{"compound": "orthorhombic CuPd2Hf", "space_group": "Pmmn", "system": "Ti atom occupying a Hf lattice site (Ti_Hf), 1 out of 8", "method": "HSE06", "ΔE_sub [eV]": 0.6}
{"compound": "monoclinic Sn4CuAu2Co", "space_group": "P2/m", "system": "Pt atom occupying a Cu lattice site (Pt_Cu), 1 out of 4", "method": "vdW-DF", "remark": "doubtful: it includes the strain energy of another functional's geometry", "ΔE_sub [eV]": -1.0}
{"compound": "rhombohedral ZnPtSrBa", "space_group": "R3m", "system": "K atom occupying a Sr lattice site (K_Sr), 1 out of 7", "method": "r2SCAN", "ΔE_sub [eV]": 0.9}
{"compound": "monoclinic ordered Sn0.1Si0.9", "space_group": "Cm", "system": "In atom occupying a Si lattice site (In_Si) (site 4 of 5), 1 out of 45", "method": "r2SCAN", "remark": "doubtful", "ΔE_sub [eV]": 0.9}
{"compound": "In7As5Sb2", "space_group": "C2/m", "system": "Sn substituting for Sb, 1 in 4", "method": "rev-vdW-DF2", "remark": "doubtful: it includes the strain energy of another functional's geometry", "ΔE_sub [eV]": 0.1}
{"compound": "cubic Hg3BeTe4", "space_group": "P-43m", "system": "Ga atom occupying a Hg lattice site (Ga_Hg), 1 out of 12", "method": "r2SCAN", "remark": "doubtful", "ΔE_sub [eV]": 0.0}
{"compound": "tetragonal BiPd9Nb2", "space_group": "P4/mmm", "system": "W atom occupying a Nb lattice site (W_Nb), 1 out of 4", "method": "r²SCAN+SOC", "ΔE_sub [eV]": 2.1}
{"compound": "cubic Cu2Ti3O", "space_group": "P4_132", "system": "Mn atom occupying a Cu lattice site (Mn_Cu), 1 out of 8", "method": "HSE06", "remark": "doubtful: it includes the strain energy of another functional's geometry", "ΔE_sub [eV]": -0.9}